formula & symmetry & system & theory & remark & result \\
\hline
monoclinic NiIn2Co5 & Cm & - & DFT-HSE06 & - & density of states within about 0.4 eV of the Fermi level 0.258 states/eV per atom; spin polarisation near the Fermi level -23.59 %; largest spin moment on one atom 2.344 μB \\
tetragonal Ti3B2 & P4/mbm & - & HSEsol & - & density of states within about 0.4 eV of the Fermi level 0.741 states/eV per atom \\
Y2FeC2 & C2/m & neutral C vacancy (next to 2 Fe), 30-atom cell & DFT-r2SCAN & doubtful & density of states within about 0.4 eV of the Fermi level 0.498 states/eV per atom; spin polarisation near the Fermi level -20.83 %; net spin moment of the cell 10.94 μB \\
triclinic Mo3W5Ta & P-1 & - & DFT-HSE06 & - & density of states within about 0.4 eV of the Fermi level 0.340 states/eV per atom \\
hexagonal niobium dicarbide & P63/mmc & - & MS-B86bl & - & density of states within about 0.4 eV of the Fermi level 0.357 states/eV per atom \\
tetragonal Pt5TiP & P4/mmm & neutral titanium self-interstitial, 28 atoms per supercell & DFT-HSE06 & - & density of states within about 0.4 eV of the Fermi level 0.599 states/eV per atom \\
Ti4CuGaN2 & P-6m2 & neutral Cu interstitial, 32-atom cell & DFT (LDA) & - & density of states within about 0.4 eV of the Fermi level 0.594 states/eV per atom \\
triclinic Ni2NbTe2Se & P-1 & - & DFT-PBEsol & - & density of states within about 0.4 eV of the Fermi level 0.607 states/eV per atom \\
tetragonal GaIn4Mg5 & P4/mmm & neutral magnesium monovacancy (site 3 of 3), 40 atoms per supercell & DFT-r2SCAN & - & density of states within about 0.4 eV of the Fermi level 0.361 states/eV per atom \\
monoclinic SnGe4 & Cm & neutral germanium monovacancy (site 8 of 8), 30 atoms per supercell & DFT (LDA) & - & density of states within about 0.4 eV of the Fermi level 0.234 states/eV per atom \\
monoclinic Pd2LaBaP2 & C2/m & - & DFT-r2SCAN & - & density of states within about 0.4 eV of the Fermi level 0.275 states/eV per atom \\
6H-barium ruthenium trioxide & P63/mmc & sulfur replacing oxygen (site 2 of 2), 1-in-18 replacement & DFT-PBEsol & - & density of states within about 0.4 eV of the Fermi level 0.659 states/eV per atom \\
Ba2Pt2Ga3Pb & P1 & - & DFT (LDA) & - & density of states within about 0.4 eV of the Fermi level 0.528 states/eV per atom \\
tetragonal AgMg2GeTe4 & I-42m & neutral magnesium self-interstitial, 32 atoms per supercell & DFT-HSE06 & - & density of states within about 0.4 eV of the Fermi level 0.147 states/eV per atom \\
monoclinic AlNb7B6 & C2 & middle impurity pair & DFT-HSE06 & - & density of states within about 0.4 eV of the Fermi level 0.210 states/eV per atom \\
orthorhombic AlPt4La2Si3 & C222 & - & DFT-HSE06 & - & density of states within about 0.4 eV of the Fermi level 0.429 states/eV per atom \\